formula  system  method  remark  result
clean Ru(0001) surface  reaction Ru(tmm)(CO)3 → C7H5O3Ru* + H* (by C-H scission; Ru(tmm)(CO)3 = tricarbonyl(trimethylenemethane)ruthenium) at a full inhibitor layer of benzenethiol (bound by PhSH → C6H5S* + ½ H2; 1.9 per nm²), surface cell area 1.57 nm², p = 10 Pa  transition-state theory on optB88-vdW//r2SCAN+rVV10  not checked against measurements; the inhibitors move aside, over an unknown barrier; the top may be a constrained point on the way into the layer; with estimated vibrations  kB T² d ln k/dT for the reaction from the adsorbed state at 250 °C 1.17 eV; base-10 logarithm of the unimolecular rate constant from the adsorbed state in s⁻¹ at 250 °C 1.2; log10 of the backward rate constant (s⁻¹) at 250 °C 4.7; decadic logarithm of the reaction probability per incident molecule at 250 °C -10.9
amorphous HfO2 with 6.7 OH per nm²  tris(cyclopentadienyl)lanthanum adsorbed, 1.19 nm² cell  transition-state theory on optB88-vdW//r2SCAN+rVV10  not checked against measurements; one patch of a glass that a learned potential made  Arrhenius activation energy Ea,des for desorption of the intact molecule, T = 250 °C 1.56 eV; base-10 logarithm of the rate constant for desorption of the intact molecule in s⁻¹ at 150 °C 0.0; base-10 logarithm of the rate constant for desorption of the intact molecule in s⁻¹ at 250 °C 3.6; base-10 logarithm of the rate constant for desorption of the intact molecule in s⁻¹ at 350 °C 6.0; base-10 logarithm of the rate constant for desorption of the intact molecule in s⁻¹ at 450 °C 7.7
bare TiN(100) surface  (ethylcyclopentadienyl)(pyrrolyl)ruthenium adsorbed on a full inhibitor layer of aniline (bound by aniline → C6H6N* + ½ H2; 4.5 per nm²), less one molecule per cell,, 1.78 nm² supercell  optB88-vdW//r2SCAN+rVV10  not checked against measurements  molecular ΔE_ads (negative for binding) -0.76 eV
bare W(110)  reaction WF6 → WF5* + F* at a full inhibitor layer of aniline (bound by aniline → C6H6N* + ½ H2; 2.7 per nm²), less one molecule per cell,, 1.48 nm² cell, gas at 10 Pa  transition-state theory on rev-vdW-DF2//r2SCAN+rVV10  not checked against measurements; with estimated vibrations  kB T² d ln k/dT for the reaction from the adsorbed state at 400 °C 0.20 eV; base-10 logarithm of the unimolecular rate constant from the adsorbed state in s⁻¹ at 400 °C 11.7; log10 of the backward rate constant (s⁻¹) at 400 °C 11.0; log10 of the gross forward rate per site in s⁻¹ at 400 °C, not corrected for the reverse reaction 4.1
bare Cu(111)  reaction RuCpEt(CO)2 → Ru(C5H5)Et(CO)* + CO* (RuCpEt(CO)2 = dicarbonyl(cyclopentadienyl)(ethyl)ruthenium) at a full inhibitor layer of butanethiol (bound by BuSH → C4H9S* + ½ H2; 6.1 per nm²), 1.48 nm² cell, gas at 10 Pa  transition-state theory on rev-vdW-DF2//r2SCAN+rVV10  not checked against measurements; a surface atom is drawn up, over an unknown barrier; from a constrained structure, not a true saddle; its electronic state is in doubt; with estimated vibrations  kB T² d ln k/dT for the reaction from the adsorbed state at 250 °C 3.73 eV; base-10 logarithm of the unimolecular rate constant from the adsorbed state in s⁻¹ at 250 °C -23.7; decadic logarithm of the reaction probability per incident molecule at 250 °C -39.3
methylated amorphous SiO2 (a model of SiOCH), with 2.8 Si-CH3 and 1.4 OH per nm², carrying the product of O-H* + CoCp2 → O-Co(C5H5)* + CpH  reaction Co(C5H5)* + H2 → CoH* + CpH, 1.45 nm² supercell  r2SCAN+rVV10  not checked against measurements; one patch of a glass that a learned potential made; the precursor's own reaction is doubtful; the slab may have a lower form  ΔE_rxn (separated reactants → adsorbed products) 0.25 eV; energy of the separated products relative to the separated reactants 2.10 eV; product desorption energy 1.85 eV